DFT results

An H atom (of a hydroxyl; nearest O at 0.968 and 2.53 Å; its O has In at 2.06 Å (which has 4 O), In at 2.30 Å (5 O)) at interstitial H (charge +1; as a hydroxyl; nearest metals In at 2.6 Å, In at 2.6 Å, Zn at 3.7 Å, Zn at 3.7 Å and Zn at 3.8 Å) in amorphous InGaZnO4 of low density (4.75 g/cm³) was studied in r2SCAN (remark: such values missed their lab check, which had only other elements; a learned potential made the glass), where its ²H C_Q equals 0.298 MHz and its electric field gradient asymmetry parameter equals 0.09.